Computed values

Q: What does r2SCAN+rVV10 give for a free-standing (101) film of 6 cation layers cut from tetragonal (P42/nmc) HfO2 (indexed on a 3.6 × 3.6 × 5.2 Å cell, bare, doped with 2 Sc for Hf and 1 O vacancy per 45 Å² cell, dopants in the middle layers) (remark: not checked against measurements; includes the doped film's leaving its phase)?
A: The solution energy (taking up bixbyite Sc2O3 and giving off monoclinic HfO2) is -0.211 eV per Sc and the unsigned change in vacuum-level step relative to the undoped film is 0.22 eV.